Computed values

When a free-standing HfO₂ slab (parent phase: tetragonal P42/nmc, orientation: (112), cation layers: 8) (O exchanged for NH on both surfaces at 1 per 36 Å² each, indexed to lattice parameters 3.6, 3.6 and 5.2 Å) is calculated with r2SCAN+rVV10 (remark: not checked against measurements; it may have no barrier to the lower form; only metastable), the expansion (+) or contraction (−) of the 1–2 cation layer spacing relative to bulk (numbering starts at the outermost layer, both faces averaged) is -14.3 %, the expansion (+) or contraction (−) of the 2–3 cation layer spacing relative to bulk (numbering starts at the outermost layer, both faces averaged) is 8.1 %, the expansion (+) or contraction (−) of the 3–4 cation layer spacing relative to bulk (numbering starts at the outermost layer, both faces averaged) is -2.0 % and the expansion (+) or contraction (−) of the 4–5 cation layer spacing relative to bulk (numbering starts at the outermost layer, both faces averaged) is 2.2 %. When a free-standing (10-10) film of 2 cation layers cut from hexagonal (P-3m1) La2O3 (indices based on a 3.9 × 3.9 × 6.1 Å unit cell, bare surfaces) is calculated with r2SCAN+rVV10 (remark: this method missed its lab check; it may have no barrier to the lower form; only metastable), the expansion (+) or contraction (−) of the 1–2 cation layer spacing relative to bulk (numbering starts at the outermost layer, both faces averaged) is -1.5 %. When a free-standing (10-10) film of 4 cation layers cut from wurtzite (P63mc) ZnO (bare) is calculated with r2SCAN+rVV10 (remark: this method missed its lab check), the expansion (+) or contraction (−) of the 1–2 cation layer spacing relative to bulk (numbering starts at the outermost layer, both faces averaged) is -3.6 % and the expansion (+) or contraction (−) of the 2–3 cation layer spacing relative to bulk (numbering starts at the outermost layer, both faces averaged) is -1.1 %. When a substrate-free Hf₀.₅Zr₀.₅O₂ film with a thickness of 6 cation layers, cut parallel to the (011) plane of the polar Pca21 crystal (polar axis along c, alternating Hf and Zr planes, clean surfaces) is calculated with r2SCAN+rVV10 (remark: this method missed its lab check; it may have no barrier to the lower form; only metastable), the percentage change from bulk in the separation of cation layers 1 and 2 (labelled from the positively polarised face) is -11.9 %, the percentage change from bulk in the separation of cation layers 2 and 3 (labelled from the positively polarised face) is 4.4 %, the percentage change from bulk in the separation of cation layers 3 and 4 (labelled from the positively polarised face) is -3.9 %, the percentage change from bulk in the separation of cation layers 4 and 5 (labelled from the positively polarised face) is 10.7 % and the percentage change from bulk in the separation of cation layers 5 and 6 (labelled from the positively polarised face) is -15.8 %.